Calculations on the reactant complex of the gas-phase silylation MoO2(acac)2 + SiH2Cl2 → MoO2(SiHCl2)(acac) + Hacac (singlet; Hacac: acetylacetone (enol), acac: acetylacetonate) with ωB97X-D3(BJ) yield a Mo-O distance (bond that the reaction breaks) of 1.99 Å, a Mo-O Mayer bond order (bond that the reaction breaks) of 0.98, a H-Si distance (bond that the reaction breaks) of 1.47 Å, a H-Si Mayer bond order (bond that the reaction breaks) of 0.94, a Mo-Si distance (bond that the reaction forms) of 4.12 Å and a Mo-Si Mayer bond order (bond that the reaction forms) of 0.00.

With ωB97X-D3(BJ), we obtain for the reactant complex of the gas-phase protolysis MoO2(acac)2 + N2H4 → MoO2(NH2NH)(acac) + Hacac (singlet; Hacac: acetylacetone (enol), acac: acetylacetonate) a Mo-O distance (bond that the reaction breaks) of 1.99 Å, a Mo-O Mayer bond order (bond that the reaction breaks) of 1.03, a H-N distance (bond that the reaction breaks) of 1.01 Å, a H-N Mayer bond order (bond that the reaction breaks) of 0.99, a Mo-N distance (bond that the reaction forms) of 3.93 Å and a Mo-N Mayer bond order (bond that the reaction forms) of 0.00.